When tetragonal nickel silver antimonide Ni5Ag2Sb [I4/mmm, tetragonal] is calculated with LAK, the density of states within about 0.2 eV of the Fermi level is 0.738 states/eV per atom.